electron-induced heterolytic cleavage CoOF$_{2}$ → CoOF⁺ + F⁻ in the gas phase by PBE0-D3(BJ)//ωB97X-D3(BJ) (remark: not checked against measurements; a ground state's spin is unsure) → 0 K thermochemical threshold energy 10.68 eV
aqueous [Ir(OH)4(H2O)2], octahedral, doublet by B3LYP-D4/C-PCM with no outer waters → minimum iridium–oxygen bond length to an OH ligand 1.932 Å, maximum Ir–OH bond distance 1.996 Å, bond length R(Ir–OH₂) 2.136 Å
N-MoCl$_{4}$* on AlN(0001) (surface Al terminated by 75% NH$_{2}$ and 25% NH$_{3}$), formed by reaction of MoCl$_{5}$ with N-H* and elimination of HCl, reaction MoCl4* + H2 → MoHCl3* + HCl, lateral cell area 1.00 nm², under 10 Pa of gas by transition-state theory on r2SCAN+rVV10 (remark: not checked against measurements; the polar slab has an unscreened field; the precursor's own reaction is doubtful) → decadic logarithm of the rate constant for release of the gaseous product from the surface in s⁻¹ at 250 °C 11.2, lg of the reactive collision probability at the surface at 250 °C -15.2
amorphous Si$_{3}$N$_{4}$ with 4.3 NH$_{2}$ and 4.3 NH per 100 Å² of surface, tricarbonyl(2,3-dimethylbutadiene)ruthenium adsorbed on a full inhibitor layer of acetylacetone (enol) (bound by Hacac + NH2* → C5H7O2* + NH3; 3.4 per nm²), slab cell with a surface area of 1.16 nm² by optB88-vdW//r2SCAN+rVV10 (remark: not checked against measurements; one patch of a glass that a learned potential made; the slab has a lower form) → E$_{ads}$ of the molecule (negative = bound) -0.77 eV
Pd at the Σ5 (310)[001] symmetric tilt grain boundary in fcc Cu, substituting for Cu 2.7 Å from the boundary plane, one solute atom per 0.81 nm² by DFT (r2SCAN) (remark: this method missed its lab check) → segregation energy relative to a substitutional site in bulk Cu (negative = favorable segregation) 0.03 eV
melt-quenched amorphous InGaZnO$_{4}$ (quench rate 3 K/ps), O atom (bonded to 3 In and 1 Zn; 2.60 Å from the defect) at interstitial H (charge -1; as H on metal; nearest metals Zn at 1.7 Å, Zn at 1.9 Å, In at 2.2 Å, Ga at 2.7 Å and Ga at 3.1 Å) by HSE06 on r2SCAN geometries (remark: such values missed their lab check; a learned potential made the glass; usually not the lowest form at this charge; includes a lasting rearrangement of the glass) → C_Q(¹⁷O) -2.63 MHz
scission of surface-bound Ir(C$_{2}$H$_{4}$)(CO)$_{3}$ into surface-bound Ir(CO)$_{3}$ and C$_{2}$H$_{4}$ on Ir(111) by harmonic transition-state theory on optB88-vdW//rev-vdW-DF2 (remark: the same calculation in rev-vdW-DF2 missed its lab check on barriers; an earlier saddle may be higher) → log10 of the reverse rate coefficient in s⁻¹ per surface site at 300 °C, for unit coverages of the reacting species 2.7
Ni1 Pd1 Te1 (Pnma), r2SCAN-relaxed structure, b < c < a by DFT (PBEsol) → G/A (ballistic) across (001) 0.429 ×10¹⁵ S/m², G/A (ballistic) across (100) 0.387 ×10¹⁵ S/m², G/A (ballistic) across (010) 0.560 ×10¹⁵ S/m², G/A (ballistic) across (110) 0.521 ×10¹⁵ S/m², G/A (ballistic) across (101) 0.413 ×10¹⁵ S/m², G/A (ballistic) across (011) 0.521 ×10¹⁵ S/m²
hydrogenated amorphous silicon carbide (SiC:H) with 42% H (modelled as Si40C44H60), reaction Si-H + HF → Si-F + H2 of one molecule with one Si-H bond, at one 1.49 Å bond picked for a low transition state, with the attacked Si bonded to H at 1.49, C at 1.86, C at 1.90 and C at 1.92 Å, and the leaving H to 1 Si by transition-state theory on r2SCAN+rVV10 (remark: not checked against measurements; the glass is a bond-switching model; no tunnelling or back reaction) → pre-exponential factor including the ZPE term at 25 °C (log10 of the value in s⁻¹) 13.3, decadic logarithm of the rate coefficient in s⁻¹ for a molecule in the site neighbouring the bond at 400 °C 3.8, log₁₀ k$_{eff}$ (effective rate per bond in s⁻¹, equilibrium with 1 bar gas, 400 °C) 0.4, pre-exponential factor including the ZPE term at 400 °C (log10 of the value in s⁻¹) 12.6, decadic logarithm of the rate coefficient in s⁻¹ for a molecule in the site neighbouring the bond at 900 °C 7.3, log₁₀ k$_{eff}$ (effective rate per bond in s⁻¹, equilibrium with 1 bar gas, 900 °C) 2.8
monoclinic hafnium oxide, Si$_{Hf}$, charge 0, C1 symmetry, local vibrational mode: the 2nd highest of 2, mainly a stretch of O-Si by PBEsol at r2SCAN's lattice (remark: its lab check passed, but had no case like this; may lie within the host's longitudinal optical band) → mode frequency (harmonic) 820 cm⁻¹
the gas-phase reaction YCl3(thf) → YCl3 + THF, thf: tetrahydrofuran by a collision-limit estimate on PBE0-D3(BJ) (remark: not checked against measurements) → upper-limit estimate of log10(k$_{∞}$ / s⁻¹) at T = 200 °C 1.4, upper-limit estimate of log10(k$_{∞}$ / s⁻¹) at T = 300 °C 4.2, upper-limit estimate of log10(k$_{∞}$ / s⁻¹) at T = 400 °C 6.2
S solute at the CSL-matched Rh(111)‖Ti(0001) interface, 1 solute per 1.00 nm², 16:13 surface unit cell match, twist angle 13.9°, Ti strain 1.6% and 1.6% by DFT (r2SCAN) (remark: not checked against measurements; an idealized interface, with no sites tried inside the Ti; a lower, rearranged form isn't counted; the conductor would break within itself first) → solute free-surface segregation energy, Rh fracture surface vs bulk Rh substitutional site (negative if favourable) -3.51 eV